Q: What does BEEF-vdW give for CoB (Pnma) (compare: elements)?
A: The formation energy in BEEF-vdW is -0.339 eV per atom and the spread of the formation energy over BEEF-vdW's ensemble is 0.107 eV per atom.

Task: estimate the BEEF-vdW result for Pb3Zn3V2TeO14 (P321, trigonal) (compare: elements).
Answer: formation energy in BEEF-vdW -1.688 eV per atom and spread of the formation energy over BEEF-vdW's ensemble 0.190 eV per atom

Task: estimate the BEEF-vdW result for Co3Ga2 (P4/mmm) (compare: mixture).
Answer: formation energy in BEEF-vdW -0.138 eV per atom, spread of the formation energy over BEEF-vdW's ensemble 0.100 eV per atom, spread of the energy above the mixture of its competing phases 7 meV per atom and share of the ensemble in which it lies below the mixture of its competing phases 0.00 %

Task: estimate the BEEF-vdW result for ScTe (P63/mmc, hexagonal) (compare: structure).
Answer: formation energy in BEEF-vdW -1.107 eV per atom, spread of the formation energy over BEEF-vdW's ensemble 0.183 eV per atom, spread of the energy above the lower structure in its try's report 22 meV per atom and share of the ensemble in which it lies below the lower structure in its try's report 20 %

Q: What does BEEF-vdW give for MgHf2C (P63/mmc, hexagonal) (compare: elements)?
A: The formation energy in BEEF-vdW is -0.440 eV per atom and the spread of the formation energy over BEEF-vdW's ensemble is 0.113 eV per atom.